Simulation summary

[HSE06 hybrid DFT] beta-Ga2O3 (C2/m), Zn on Ga's site next to Zn on Ga's site, charge -1, spin 1/2, on the Ga site with 4 O at a mean 1.84 Å and the Ga site with 4 O at a mean 1.84 Å, about Cs symmetry, nucleus: Ga with 6 O at 1.95 to 2.02 Å, 3.46 Å from the atom with the most spin (remark: the isotropic part lacks core polarization): principal value of A(⁶⁹Ga) closest to zero = -6.35 MHz, intermediate-magnitude principal value of the ⁶⁹Ga hyperfine tensor = -7.58 MHz, ⁶⁹Ga principal hyperfine coupling constant (largest in magnitude) = -7.70 MHz